| formula | case | theory | remark | log10(k_rev/s⁻¹) with zero-point energy correction at 125 °C | log10(k_rev/s⁻¹) with zero-point energy correction at 400 °C |
|---|---|---|---|---|---|
| near-interface Ge dangling bond backed by three Ge, HfO2 on Ge(001) | 0.7 Å into the Ge from interface 2, the lower (001) face of Ge against HfO2, total charge 0, reaction: Ge-H + H′2 → Ge-H′ + HH′ | HSE06 + transition-state theory with a kT/h prefactor | one path at one site in one model; an end point may not be fully relaxed; more than one step, with one saddle converged; not checked against measurements | -2.8 | 3.8 |
| interfacial Ge dangling bond (Si₂Ge back-bonds) at SiO2 on unstrained Si0.5Ge0.5(001) | 0.5 Å into the Si0.5Ge0.5 from interface 2, total charge 0, reaction: Ge-H + H2O → Ge-OH + H2 | RPBE + transition-state theory with a kT/h prefactor | one path at one site in one model; the products have a lower arrangement; not checked against measurements | 1.2 | 6.2 |